{"formula": "Sr2Ir3PdGa4", "sg": "P-4m2", "xc": "r2SCAN", "Im ε_inter at ħω = 0.5 eV": 62, "Im ε_inter at ħω = 0.75 eV": 50, "Im ε_inter at ħω = 1 eV": 40, "Im ε_inter at ħω = 1.25 eV": 31, "Im ε_inter at ħω = 1.5 eV": 26, "Im ε_inter at ħω = 2 eV": 21}